Calculated properties

A F–Ba defect pair (F<sub>i</sub>–Ba<sub>Hf</sub>) in m-HfO<sub>2</sub> (charge 0, spin 1/2, about C1 symmetry, nucleus: Hf with 7 O at 2.05 to 2.26 Å, 2.23 Å from the atom with the most spin) was studied in DD-PBE0 on HSE06 geometries (remark: a lower, rearranged state exists; the isotropic part lacks core polarization), where its A<sub>iso</sub>(¹⁷⁷Hf) equals -12.4 MHz and its ¹⁷⁷Hf anisotropic hyperfine parameter b (A∥ = a + 2b) equals -0.42 MHz.